Computed values

Compound & Space group & Case & Theory & Density of states within about 0.4 eV of the Fermi energy [states/eV per atom] \\
\hline
Y$_{6}$PtIn$_{2}$ & P$\bar{6}$2m, #189 & - & r2SCAN+SOC & 1.222 \\
Hf$_{3}$RhCoCuAl$_{3}$ & P$\bar{6}$, #174 & - & HSE06 & 0.266 \\
Hf$_{5}$Ga & Cmmm, #65 & Li$_\text{Ga}$ defect, substitution level 1/6 & r2SCAN & 0.953 \\
Hf$_{3}$Nb$_{3}$TiC$_{7}$ & Cm, #8 & V$_\text{C}$[0] defect (site 2 of 7), supercell of 42 atoms & HSE06 & 0.194 \\
MgIr$_{2}$Sn$_{2}$ & Pmmn, #59 & V$_\text{Ir}$[0] defect (8-fold site), supercell of 30 atoms & HSE06 & 0.291 \\
Ba$_{3}$Mg$_{2}$In$_{7}$ & C2/m, #12 & V$_\text{In}$[0] defect (6-fold site), supercell of 36 atoms & HSE06 & 0.410 \\
Ti$_{3}$AlN$_{2}$ MAX phase & - & Bi$_\text{Ti}$ defect (6-fold site), substitution level 1/24 & HSE06 & 0.372 \\
ScSe & P$\bar{6}$m2, #187 & S$_\text{Se}$ defect, substitution level 1/18 & HSEsol & 0.879 \\